{"compound": "gas-phase reaction GaBr3(OH2) → GaBr3 + H2O", "method": "PBE0-D3(BJ)", "remark": "this method missed its lab check", "bond dissociation enthalpy at 298 K [kJ/mol]": 69.1, "ΔS_rxn at 298 K and 1 bar [J/(mol K)]": 126}
{"compound": "gas-phase reaction ZnMe(NHiPr) → ZnMe + NHiPr", "method": "CCSD(T)//PBE0-D3(BJ)", "remark": "not checked against measurements", "bond dissociation enthalpy at 298 K [kJ/mol]": 345.5}